Crystal & Symmetry & Case & Theory & Remark & Result \\
\hline
amorphous In-Ga-Zn oxide (In:Ga:Zn = 2:1:2) & - & O atom (bonded to 2 In, 1 Ga and 1 Zn; 3.32 Å from the defect) at interstitial H (charge +1; as a hydroxyl; nearest metals Zn at 2.4 Å, Zn at 2.4 Å, In at 2.5 Å, In at 2.6 Å and Ga at 2.7 Å) & LAK on r²SCAN geometries & such values missed their lab check; a learned potential made the glass & ¹⁷O quadrupolar coupling constant C_Q 3.63 MHz \\
Ge (001) (2×1 phase, H-capped elsewhere) & - & band of the wag of H bonded to B and Ge (mixed with the rock of BH2 bonded to two Ge; twist of BH2 bonded to two Ge; one mode per cell) at the reacting site after the step B2H6(g) → BH3* + BH3(g) (at the two atoms of one dimer (bare Ge and bare Ge)), 2.6 nm² cell & rev-vdW-DF2 & the product may have lower forms & band position (harmonic approximation) 349 cm⁻¹ \\
Si on Ga's site with added H near the interface of Al2O3 on cation-terminated In0.5Ga0.5As(001) & - & 3.7 Å into the In0.5Ga0.5As from interface 1, the upper cation-terminated (001) face of In0.5Ga0.5As against Al2O3 & hybrid DFT (HSE06) & one site in one model; this method missed its lab check & isotropic 75As hyperfine parameter at the most spin-polarized atom in charge state +1 188.0 MHz \\
Al(CH3CH(CH2)CH3)2Cl* on RuAl(110) with mixed Al/Ru termination & - & - & rev-vdW-DF2 & - & Al-H bond length of the adsorbed species 2.02 Å; longest intra-adsorbate C-C bond length 1.54 Å; longest C-H bond length in the adsorbate 1.15 Å; Al-Cl bond length of the adsorbed species 2.25 Å \\
a-In-Ga-O (cation ratio In:Ga = 1:2) & - & Ga atom (bonded to 5 O at 1.87 to 1.98 Å) (the higher in coupling of 2 such), defect-free, quenched sample 7 & LAK on r²SCAN geometries & such values missed their lab check; a learned potential made the glass & C_Q(⁷¹Ga) 12.5 MHz \\
diffusion of the interstitial C along the Σ5 (210)[001] symmetric tilt grain boundary in fluorite NiSi2 & - & - & DFT (PBEsol) & not checked against measurements & ΔE_seg (reference: same defect in bulk NiSi2, negative = segregation favored) -2.58 eV \\
tetragonal (P42/nmc) phase of HfO2 doped with Pr on 18.8% of cation sites, with 4.69% of the O sites vacant for charge compensation & - & stress-free, one quasi-random Hf26Pr6O61 cell & DFT-LDA & not checked against measurements; the tetragonal cell is distorted, and is tetragonal only on average; nearer to cubic than to tetragonal & ⟨ε_∞⟩ 5.06 \\
V2N & P-31m & B_i defect, most stable site, B taken from α-rhombohedral B & RPBE on rescaled r²SCAN geometries & not checked against measurements; the lowest interstitial has a host atom off its site, which may take a high barrier to reach; in the undisturbed crystal it would dissolve less, bind to vacancies more strongly and perhaps move faster & dissolution energy neglecting zero-point vibrations 0.62 eV \\
dissociation of adsorbed CH3CH2OH into adsorbed CH2CH2OH and H on O-precovered Ru(0001) (9.8 O atoms per nm²) & - & 1.02 nm² cell & r²SCAN+rVV10//rev-vdW-DF2 & the same calculation in rev-vdW-DF2 missed its lab check on clean surfaces' barriers & forward activation barrier from the adsorbed reactant 0.96 eV; activation energy of the reverse reaction from the separately adsorbed products 0.38 eV; ΔE_TS relative to the clean surface (gas-phase reference for both) -0.01 eV \\
a shorted capacitor of polar (Pca21) Hf0.5Zr0.5O2 (111) between Ru(0001) electrodes & - & 6 cation planes thick, ordered alloy, hcp Ru strained to fit the film, abrupt single-domain model, polarization counted from cubic fluorite, with Mo in place of the metal of the electrode's first plane at its top interface, polarized toward the top interface & LDA on r²SCAN+rVV10 geometries & the same calculation in HSE06 missed its lab check & Φ_n (P pointing away from the interface) 1.45 eV; electron barrier Φ_e at the interface with positive bound polarization charge 1.05 eV; E_F − E_V at the interface that the polarisation points away from 2.52 eV; E_F − E_V at the interface that the polarisation points towards 2.92 eV \\
low-cristobalite SiO2(101) (single-silanol coverage: 4.9 nm⁻²) & - & band of the Si-O stretch of O bonded to Mo and Si (mixed with the bend of OH bonded to Si; one mode per cell) at the reacting site after the step O-H* + Mo(NMe2)4 → O-Mo(NMe2)3* + HNMe2, 1.6 nm² cell & DFT (PBEsol) & the product may have lower forms & mean internuclear distance r of the bonds taking part in the stretch 1.607 Å \\
clean Pt(111) & - & O atom (in O2; bonded to O, and to Pt of the surface) of reacted O3 (split into O2 (on Pt) and O (on Pt)), coverage 0.94 per nm² & RPBE ΔSCF on r²SCAN+rVV10 geometries & not checked against measurements; other products may be lower & O 1s XPS BE shift (ref. O bonded to O in O3 gas, adsorbate-free surface WF added) -5.38 eV \\
otherwise clean Si(001)-(2×1) with one P substituent in the nearest equivalent top site unbonded to the site & - & reaction SiH2Cl* → SiHCl* + H* (decomposition of an adsorbed fragment; the group's H moves to a surface Si atom that is three or more bonds from its site, and its Si atom bonds to a surface Si atom that is two bonds from its site) at the two atoms of one dimer (Si-SiH2Cl and Si-Cl), 2.36 nm² cell & transition-state theory on rev-vdW-DF2//r²SCAN+rVV10 & r2SCAN+rVV10 missed its lab check on barriers; a bare dimer is flat rather than buckled in some state; a lower path may exist; its electronic state is in doubt; the reference surface relaxed to a lower form & log10 of the rate constant in s⁻¹ at 400 °C 3.8; log10 of the rate constant in s⁻¹ at 600 °C 5.9; log10 of the rate constant in s⁻¹ at 800 °C 7.2; log10 of the rate constant in s⁻¹ at 1000 °C 8.1 \\
V_O + F near the interface of a-HfO2 on a-In3GaZn2O8 & - & 0.5 Å into the amorphous In3GaZn2O8 from interface 1 & DFT (r2SCAN) & one site in one model; a lower structure may be missing; not checked against measurements & fluorine binding energy with respect to interstitial F 5.4 Å into amorphous In3GaZn2O8 (positive = bound), Fermi level at the valence-band maximum of amorphous In3GaZn2O8 3.13 eV \\
an In dangling bond (backed by two As and one O) with added OH near the interface of Al2O3 on In-terminated InAs(001) & - & 0.5 Å into the InAs from interface 2, the lower cation-terminated (001) face of InAs against Al2O3 & HISS & one site in one model; a nearby site is lower; a lower state of another sort isn't counted; the site was built around H, so may be tight; a lower structure may be missing; the passivant also bonds to other atoms; not checked against measurements & ΔE_pass vs. O2 and H2 molecules, Fermi level at the InAs midgap (exothermic < 0) -3.09 eV; ΔE_pass for H2O → 1/2 H2 passivation (exothermic < 0), E_F at midgap of InAs -0.33 eV \\
the bcc V(110) / bcc W(110) junction & - & listed from the bottom up, matched at 9:8 surface cells, strained by up to 0.1%, each crystal's close-packed rows turned from the last one's by 19° & DFT (r2SCAN) & an idealized interface & net Bader charge per unit area of the lower V 4.7 e/nm²; upper tungsten net Bader charge per unit area -4.7 e/nm² \\
dissociation of adsorbed BH3 into adsorbed BH2 and H on F-precovered Ir(211) (14.6 F atoms per nm²) & - & 1.09 nm² cell & RPBE//rev-vdW-DF2 & the layer has a lower arrangement that the search missed; the barrier may be far too high, as the path may not begin at the reactant's lowest pose; the saddle has no imaginary mode on a rigid slab; the layer rearranges into a higher form than its reference, and a lower one may exist; any barrier to entering the layer is left out; the saddle is mainly another motion than the bond's breaking & E_TS relative to the gas-phase reactant -0.38 eV \\
single antimony adatom on the clean (001) face of tetragonal W2N isostructural with β-Mo2N & - & - & rev-vdW-DF2 & the same calculation in r2SCAN+rVV10 missed its lab check on barriers; the surface is metastable, as it has a lower form & surface migration energy by the hopping mechanism, easiest direction 1.732 eV \\
amorphous Al2O3 with 7.2×10¹⁴ F atoms/cm² & - & ligand transfer F* + Zn(C2H5)2 → C2H5* + ZnF(C2H5), which hands C2H5 to a top Al atom (originally bonded to 2 O and 2 F), 1.11 nm² cell & HSE06-D3(BJ)//r²SCAN+rVV10 & not checked against measurements; one patch of a glass that a learned potential made; the surface is metastable, as it has a lower form & energy of the most strongly bound state found relative to the separated reactants -1.43 eV; reaction energy from the most strongly bound state found to the separated products 1.99 eV \\
alpha-quartz GeO2 & - & Si_Ge-Si_Ge, charge 0, C1 symmetry, atom: one of the defect's two Si, with 4 O as neighbours & DFT (r2SCAN) & - & largest principal self-force constant with all other atoms frozen 48.2 eV/Å²; on-site force constant along the intermediate principal axis (all other atoms fixed) 45.0 eV/Å²; smallest eigenvalue of the on-site force-constant matrix with all other atoms held fixed 43.0 eV/Å² \\
cubic Y2O3 & - & Ge_Y-Ca_Y, charge +1, spin 1/2, on the Y site with 6 O at a mean 2.28 Å and the Y site with 6 O at a mean 2.28 Å, about C1 symmetry, nucleus: Y with 6 O at 2.19 to 2.43 Å, 2.29 Å from the atom with the most spin & PBEsol on HSE06 geometries & the isotropic part lacks core polarization & ⁸⁹Y isotropic hyperfine coupling constant 5.27 MHz; anisotropic ⁸⁹Y hyperfine parameter b (A∥ = a + 2b) 0.09 MHz \\
La2Hf2O7 (amorphous) & - & reaction La-O + HCl → La-Cl + H-O of one molecule with one La-O bond, at one 2.55 Å bond picked as typical, with the attacked La bonded to 8 O, and the leaving O to 1 Hf and 3 La at angles of 101°, 111° and 115° to the bond & PBE0-D3(BJ) on r²SCAN+rVV10 geometries & a learned potential made the glass; the molecule falls apart with no barrier; the attacked bond doesn't fully break & calculated E_g(Γ) of the product cell 6.03 eV \\
MgAl2O4 spinel & - & Pd_Al defect & DD-RSH-CAM & less sure for a partly filled d or f shell; the host's gap may be too wide & ε(-3/-2) − E_v 8.22 eV; E_c − ε(-3/-2) 1.02 eV \\
Ti2AlC & P6_3/mmc & Hf_Ti defect & optB86b-vdW on r²SCAN geometries & not checked against measurements & dissolution energy of Hf with elemental bulk Hf and Ti as reference states 0.27 eV \\